1. Sc2MgO4(311) (Fd-3m): r2SCAN surface energy σ 1.63 J/m^2
2. K2Hf3O8(010) (Cmcm): r2SCAN surface energy σ 0.23 J/m^2
3. GeClF(201) (Pnma): r2SCAN surface energy σ 0.12 J/m^2
4. LiSb2(211) (Fm-3m): r2SCAN+rVV10 surface energy σ 0.41 J/m^2
5. AuK(311) (Fm-3m): r2SCAN+rVV10 surface energy σ 0.13 J/m^2
6. WLiCsO4(101) (I-4): r2SCAN (remark: perhaps lowered by a distortion) surface energy σ 0.44 J/m^2
7. CuAgO2(110) (P2_1/c): r2SCAN surface energy σ 0.93 J/m^2
8. TaSc2B6(21-31) (P6/mmm): r2SCAN surface energy σ 3.11 J/m^2
9. IrMgBa2O6(221) (Fm-3m): r2SCAN surface energy σ 1.23 J/m^2
10. SnHfO3(10-11) (R3m): r2SCAN (remark: may be polar) surface energy σ 0.98 J/m^2
11. BeCs4Sb2(10-11) (R-3m): r2SCAN+rVV10 surface energy σ 0.21 J/m^2
12. BaThTe3 (Pnma), (001) surface: r2SCAN surface energy σ 0.31 J/m^2
13. CsGeBi (C2221), (100) surface: r2SCAN surface energy σ 0.15 J/m^2
14. rhombohedral perovskite AlLaO3(12-32): r2SCAN surface energy σ 1.57 J/m^2
15. GaLaGeO5(100) (C2/c): r2SCAN surface energy σ 0.42 J/m^2
16. Zr7Hf11N24(100) (Amm2): r2SCAN (remark: may be polar) surface energy σ 1.85 J/m^2